| compound | symmetry | method | mean interband ε2 from 800 to 2500 nm |
|---|---|---|---|
| TaNbZn | Cmmm | r2SCAN meta-GGA | 46 |
| HfRhPd$_2$ | P4/mmm | r2SCAN meta-GGA | 17 |
| La2Pt3Si5 | Ibam | r2SCAN meta-GGA | 33 |
| Ti$_4$O$_3$N | Pm$\bar{3}$m | r2SCAN meta-GGA | 33 |
| Ti$_5$Si$_3$B | P6$_3$/mcm | r2SCAN meta-GGA | 27 |
| TiNbGa$_2$ | Amm2 | r2SCAN meta-GGA | 27 |
| Er$_3$Ir$_3$Ga$_8$ | Immm | r2SCAN meta-GGA | 31 |
| Ni$_6$Cu$_5$As | Immm | r2SCAN meta-GGA | 41 |
| CaLa4Bi5 | Immm | r2SCAN+rVV10 | 13 |
| YMg$_2$Al | P4/mmm | r2SCAN meta-GGA | 28 |
| Zr$_2$InGa$_2$ | P4/mbm | r2SCAN meta-GGA | 28 |
| RhSe | Cmcm | r2SCAN+rVV10 | 19 |
| ZrTa$_3$V$_8$ | P3m1 | r2SCAN meta-GGA | 51 |
| KCrBrCl$_2$ | P4/mmm | r2SCAN+U+rVV10 | 3.4 |
| La3Ru2Ga4 | C2/m | r2SCAN meta-GGA | 39 |
| Sc$_2$C (discandium carbide) | R$\bar{3}$m | r2SCAN meta-GGA | 15 |